{"formula": "WC-type TaC", "xc": "PBEsol", "mean density of states in a window of roughly ±0.4 eV centred on E_F [states/eV per atom]": 0.737, "max. Γ phonon freq. (computed cell) [cm⁻¹]": 530.5}